Simulation summary

With r2SCAN meta-GGA, we obtain for the (102) surface of NaMgZnAlTe4 (I-4) a surface energy of 0.31 J/m2.
Calculations on K3Bi2SbSe6 (C2/m) with r²SCAN+rVV10 yield a volume of 29.6 Å³/atom.